When the short-circuited Ru(0001)/Pca2_1-ZrO₂(001)/Ru(0001) heterostructure (8 cation planes thick, hcp Ru strained to fit the film, abrupt single-domain model, polarization counted from cubic fluorite, polarized from bottom to top, with one O moved from the film's outermost layer into the electrode at the top interface, one per 80 Å², neutral cell) is calculated with RPBE on r2SCAN+rVV10 geometries (remark: the same calculation in r2SCAN+rVV10 missed its lab check; the electrode is strained by up to 5.5%; includes a slide or shear of the stack), the energy to move that O into the electrode is 3.97 eV. We ran r2SCAN+rVV10 on the short-circuited W(110)/Pca2_1-ZrO₂(001)/W(110) heterostructure (8 cation planes thick, bcc W strained to fit the film, abrupt single-domain model, polarization counted from cubic fluorite, polarized from bottom to top, with one O moved from the film's outermost layer into the electrode at the top interface, one per 80 Å², neutral cell) (remark: this method missed its lab check) and found that its energy to move that O into the electrode is 3.17 eV.